Simulation summary

r²SCAN run on Ag(HF)(NO3) (P212121) finished: bulk modulus = 29 GPa